compound & symmetry & method & result \\
\hline
TlCu(CO3)(OH) & P63/m, no. 176 & r2SCAN+U+rVV10 & field gradient Vzz (Tl) -13.5 ×10²¹ V/m²; field gradient's asymmetry (Tl) 0.02; field gradient Vzz (Cu) -15.9 ×10²¹ V/m²; field gradient's asymmetry (Cu) 0.10; quadrupole coupling size (Cu) 84.8 MHz; highest NQR line (Cu) 42.5 MHz \\
Sr2Mg12Sn7 & P-6 & r2SCAN & mean Bader charge (Sr) 1.40 e; mean Bader charge (Mg) 1.49 e; mean Bader charge (Sn) -2.95 e \\
C20H16ClNO & P-1 & HSE06 & computed least direct gap 2.67 eV; computed band gap with spin-orbit coupling 2.67 eV \\
VMoRh2 & Cmmm & r2SCAN & elastic constant (C11) 512 GPa; elastic constant (C12) 189 GPa; elastic constant (C13) 104 GPa; elastic constant (C22) 451 GPa; elastic constant (C23) 187 GPa; elastic constant (C33) 520 GPa \\
NiHfSc & Pnma, no. 62 & r2SCAN & computed band gap with spin-orbit coupling 0.00 eV \\
NbBiSrBaO6 & P222, no. 16 & r2SCAN & electrons per atom (filled shells, Ba 5p) 5.9; band centre from the valence band top (filled shells, Ba 5p) -11.98 eV; electrons per atom (filled shells, Bi 6s) 1.7; band centre from the valence band top (filled shells, Bi 6s) -8.40 eV; electrons per atom (filled shells, Bi 6p) 1.3; band centre from the valence band top (filled shells, Bi 6p) -4.59 eV \\
RhRuLaP2 & I-4m2, no. 119 & r2SCAN & electrons per atom (filled shells, Rh 4d) 8.2; band centre from the Fermi level (filled shells, Rh 4d) -3.82 eV; electrons per atom (filled shells, P 3p) 3.4; band centre from the Fermi level (filled shells, P 3p) -4.77 eV \\
RbRaBi & P63/mmc & r2SCAN+rVV10 & mean Bader charge (Rb) 0.67 e; mean Bader charge (Ra) 1.23 e; mean Bader charge (Bi) -1.90 e \\